{"compound": "[RuF2(OH)2(H2O)2]- (solvent: water)", "system": "S = 1/2 state in an octahedral environment", "method": "ωB97M-V/SMD//B3LYP-D4 with 12 explicit outer waters", "net IAO charge on the outer-sphere waters [e]": -0.27}
{"compound": "aqueous [Ru(HS)(H2O)5]²⁺", "system": "octahedral, doublet; ligand, in any protonation state: sulfide", "method": "ωB97M-V/SMD//B3LYP-D4 with 12 explicit outer waters", "net IAO charge on the outer-sphere waters [e]": 0.65}
{"compound": "aqueous [VCl5(H2O)]", "system": "octahedral, singlet", "method": "ωB97M-V/SMD//B3LYP-D4 with 12 explicit outer waters", "remark": "a species often fell apart among outer waters", "net IAO charge on the outer-sphere waters [e]": 0.24}
{"compound": "[WOF5(OH)]²⁻(aq)", "system": "singlet complex with a pentagonal-bipyramidal structure", "method": "ωB97M-V/SMD//B3LYP-D4 with 12 explicit outer waters", "net IAO charge on the outer-sphere waters [e]": -0.33}
{"compound": "aqueous-phase [Pb(NH3)4(H2O)]2+", "system": "roughly square pyramidal, singlet", "method": "ωB97M-V/SMD//B3LYP-D4 with 12 explicit outer waters", "net IAO charge on the outer-sphere waters [e]": 0.17}
{"compound": "[Zn(NH3)2(OH)(H2O)2]⁺ in aqueous solution", "system": "trigonal bipyramidal, S = 0", "method": "ωB97M-V/SMD//B3LYP-D4 with 12 explicit outer waters", "net IAO charge on the outer-sphere waters [e]": 0.10}
{"compound": "aqueous-phase [Cu(CH5N)(H2O)5]2+", "system": "octahedral, doublet, ligand bound by 1 amine N; ligand, in any protonation state: methylamine", "method": "ωB97M-V/SMD//B3LYP-D4 with 12 explicit outer waters", "net IAO charge on the outer-sphere waters [e]": 0.48}
{"compound": "aqueous-phase [In(C6H4N3)(H2O)5]2+", "system": "octahedral, singlet, ligand bound by 1 ring N; ligand, in any protonation state: benzotriazole", "method": "ωB97M-V/SMD//B3LYP-D4 with 12 explicit outer waters", "net IAO charge on the outer-sphere waters [e]": 0.57}
{"compound": "[Hf(H3SiO4)(OH)5]²⁻(aq)", "system": "octahedral, singlet, ligand bound by 1 O, protonated at O ×3; ligand, in any protonation state: silicate", "method": "ωB97M-V/SMD//B3LYP-D4 with 12 explicit outer waters", "net IAO charge on the outer-sphere waters [e]": -0.57}
{"compound": "aqueous [CoCl3(H2O)3]⁻", "system": "octahedral, quartet", "method": "ωB97M-V/SMD//B3LYP-D4 with 12 explicit outer waters", "net IAO charge on the outer-sphere waters [e]": -0.15}
{"compound": "[RhCl2(H2O)4]⁺ in aqueous solution", "system": "octahedral coordination, spin singlet", "method": "ωB97M-V/SMD//B3LYP-D4 with 12 explicit outer waters", "net IAO charge on the outer-sphere waters [e]": 0.55}
{"compound": "[Ru(NH3)5(H2O)]³⁺ in aqueous solution", "system": "S = 1/2 state in an octahedral environment", "method": "ωB97M-V/SMD//B3LYP-D4 with 12 explicit outer waters", "net IAO charge on the outer-sphere waters [e]": 0.46}
{"compound": "neutral complex [TaO(C4H5O4)(OH)2(H2O)2] in water", "system": "octahedral, singlet, ligand bound by 1 carboxyl O, protonated at carboxyl O; ligand, in any protonation state: succinate", "method": "ωB97M-V/SMD//B3LYP-D4 with 12 explicit outer waters", "net IAO charge on the outer-sphere waters [e]": 0.18}
{"compound": "aqueous-phase [Pt(C3H4N2)(H2O)3]2+", "system": "square planar, singlet, ligand bound by 1 ring N, protonated at ring N; ligand, in any protonation state: pyrazole", "method": "ωB97M-V/SMD//B3LYP-D4 with 12 explicit outer waters", "net IAO charge on the outer-sphere waters [e]": 0.61}
{"compound": "neutral complex [MoF3(OH)(H2O)2] in water", "system": "spin-1 octahedral complex", "method": "ωB97M-V/SMD//B3LYP-D4 with 12 explicit outer waters", "net IAO charge on the outer-sphere waters [e]": 0.26}
{"compound": "[WO2F(OH)2(H2O)]- (solvent: water)", "system": "octahedral coordination, spin singlet", "method": "ωB97M-V/SMD//B3LYP-D4 with 12 explicit outer waters", "net IAO charge on the outer-sphere waters [e]": -0.06}